DFT results

Within r2SCAN-D4/SMD//B3LYP-D4, the aqueous cleavage of the Ti-O bond of TiF3-OTi(OH)3 (a cluster model of TiO2) by HF2⁻ (3 further explicit waters, etchant at 1 mol/L, a path on which the metal first binds the new group) (remark: this method missed its lab check; the change with temperature is unreliable; the metal has fewer neighbors than in many solids, so may react far more easily than its film; the metal may hold too few waters; ωB97M-V's barriers on metals are below measured ones; forms with a further bridge, which can be much lower, were left out) is found to have a log10 of the Eyring rate constant per bond (s⁻¹) at 80 °C and 1 M etchant of 6.6.
Within PBE0-D3(BJ)/SMD//B3LYP-D4, the aqueous cleavage of the Si-O bond of Si(C3H7)(OH)2-OSiH3 (a cluster model of a low-k film or a silane's monolayer) by acid hydrolysis with H3O⁺ (microsolvated by 3 extra waters, 1 mol/L etchant, associative route) (remark: this method missed its lab check; the change with temperature is unreliable; probably too high, as the hydronium must stay beside the bond) is found to have a log10 of the Eyring rate constant per bond (s⁻¹) at 80 °C and 1 M etchant of -2.2 and a log10 of the Eyring rate constant per bond (s⁻¹) at 160 °C and 1 M etchant of -1.2.
the aqueous cleavage of the Si-O bond of Si(OH)2-O in the ring Si(OH)2O(Si(OH)2O)3 (a cluster model of SiO2) by HF (microsolvated by 3 extra waters, 1 mol/L etchant, associative route) was studied in PBE0-D3(BJ)/SMD//B3LYP-D4 (remark: this method missed its lab check; the change with temperature is unreliable), where its log10 of the Eyring rate constant per bond (s⁻¹) at 80 °C and 1 M etchant equals 3.2.
Ge–O bond cleavage in GeH$_{2}$(SiH$_{3}$)-OH (a cluster model of SiGe) by HF in aqueous solution (microsolvated by 3 extra waters, 1 mol/L etchant, associative route) was studied in PBE0-D3(BJ)/SMD//B3LYP-D4 (remark: this method missed its lab check; the change with temperature is unreliable), where its log10 of the Eyring rate constant per bond (s⁻¹) at 80 °C and 1 M etchant equals 2.3.
Ga–P bond cleavage in GaCl$_{2}$(H$_{2}$O)-PH$_{2}$ (a cluster model of GaP) by HBr in aqueous solution (reactants plus 3 explicit H2O, preformed etchant complex conc. 1 M, incoming group attaches to the metal first) was studied in ωB97M-V/C-PCM//B3LYP-D4 (remark: this method missed its lab check; the change with temperature is unreliable; the metal has fewer neighbors than in many solids, so may react far more easily than its film; the metal may hold too few waters; ωB97M-V's barriers on metals are below measured ones), where its log10(k$_{Eyring}$/s⁻¹) per bond at 80 °C with 1 mol/L pre-associated etchant equals 5.6.
HF-induced Si–Si bond scission in the silicon model cluster Si(OH)$_{3}$–SiH$_{3}$ in the aqueous phase (1 further explicit water, etchant at 1 mol/L, associative path) was studied in PBE0-D3(BJ)/SMD//B3LYP-D4 (remark: this method missed its lab check; the change with temperature is unreliable), where its log10 of the Eyring rate constant per bond (s⁻¹) at 80 °C and 1 M etchant equals -3.0.
the aqueous cleavage of the Si-O bond of Si(OH)3-OH by NH2O⁻ (3 further explicit waters, etchant at 1 mol/L, associative path) was studied in LC-ωPBE-D3(BJ)/SMD//B3LYP-D4 (remark: this method missed its lab check; the change with temperature is unreliable), where its log10 of the Eyring rate constant per bond (s⁻¹) at 80 °C and 1 M etchant equals 1.1.
Within PBE0-D3(BJ)/SMD//B3LYP-D4, H$_{3}$PO$_{4}$-induced Si–Si bond scission in the silicon model cluster SiH$_{2}$(SiH$_{3}$)–SiH$_{3}$ in the aqueous phase (3 additional explicit water molecules, 1 M etchant, direct pathway without adduct formation) (remark: this method missed its lab check; the change with temperature is unreliable) is found to have a log10 of the Eyring rate constant per bond (s⁻¹) at 80 °C and 1 M etchant of -8.3 and a log10 of the Eyring rate constant per bond (s⁻¹) at 160 °C and 1 M etchant of -6.2.